1. substrate-free Hf<sub>0.5</sub>Zr<sub>0.5</sub>O<sub>2</sub> film 6 cation layers thick, cut parallel to the (100) plane of the antipolar Pbca crystal, indexed using lattice parameters 10.0, 5.2 and 5.1 Å, alternating planes of hafnium and zirconium, uptake of 1 NH<sub>3</sub> per 27 Å² cell on each face: r2SCAN+rVV10 (remark: not checked against measurements) percentage change from bulk in the separation of cation layers 1 and 2 (labelled from the surface inwards, mean of upper and lower faces) -1.8 %, percentage change from bulk in the separation of cation layers 2 and 3 (labelled from the surface inwards, mean of upper and lower faces) 0.1 %, percentage change from bulk in the separation of cation layers 3 and 4 (labelled from the surface inwards, mean of upper and lower faces) -0.2 %